Calculated properties

According to r²SCAN ΔSCF on r²SCAN+rVV10 geometries, a surface Ti atom (bonded to 5 O, and to I of the adsorbate; 0.6 Å below the adsorbate-free surface's top heavy atom) beside reacted SiH2I2 (split into H2ISi (on O and Ti) and I (on Ti)) on clean (101) face of TiO2 in the anatase structure (adsorbate coverage of 0.86 per nm²) (remark: its lab check passed, but had no case like this; other products may be lower; less sure for a transition metal in a compound) has a Ti 2p3/2 core-level shift with respect to the substrate line of -0.20 eV, an initial-state contribution to the Ti 2p3/2 core-level shift relative to the substrate peak of 0.07 eV and a core-hole screening contribution to the Ti 2p3/2 BE shift relative to the substrate signal of -0.27 eV.
According to RPBE ΔSCF on r²SCAN+rVV10 geometries, a surface Ti atom (bonded to H and 8 Si, and to Se of the adsorbate; level with the adsorbate-free surface's top heavy atom) beside reacted H2Se (split into HSe (on Si and Ti) and H (on Si and Ti)) on clean (001) face of TiSi2 in the C54 structure (adsorbate coverage of 0.64 per nm²) (remark: its lab check passed, but had no case like this; the thin slab distorts; the surface is metastable, as it has a lower form; other products may be lower) has a Ti 2p3/2 core-level shift with respect to the substrate line of 0.57 eV.